1. CaF2 (Fm-3m), Mo on Ca's site: r2SCAN (remark: this charge state isn't settled) nearest-neighbour Mo–F distance, charge state +4 1.90 angstrom, displacement of Mo from the lattice site in charge state +4 0.04 angstrom, nearest-neighbour Mo–F distance, charge state +3 1.98 angstrom, displacement of Mo from the lattice site in charge state +3 0.03 angstrom, nearest-neighbour Mo–F distance, charge state +2 2.10 angstrom, displacement of Mo from the lattice site in charge state +2 0.00 angstrom